Calculations on orthorhombic Hf$_3$BN$_2$(010) surface [Cmcm] with DFT (r2SCAN) yield a surface energy per unit area of 1.4 J/m².

With r2SCAN+rVV10, we obtain for the (010) surface of Ca3PbSe4 [Pmmm] (remark: from the mean of two faces 0.6 eV apart) an E$_{vac}$ − E$_{CBM}$ (semilocal DFT) of 2.42 eV and a semi-local DFT ionization potential (IP) of 4.59 eV.

Calculations on ilmenite-type MgGeO$_3$ [R-3] with r2SCAN+U yield a formation energy of -2.4 eV/atom. Experimentally, MgGeO3 (phase not stated) has a formation enthalpy of -1208.3 kJ/mol (298 K).

With DFT (r2SCAN), we obtain for cubic Sm$_3$GaC [Pm-3m] a density of 7.15 g/cc, an E$_{hull}$ (compound itself excluded from the hull) of 17 meV/atom and a total density of states (TDOS) at E$_F$ of 0.25 per eV per atom.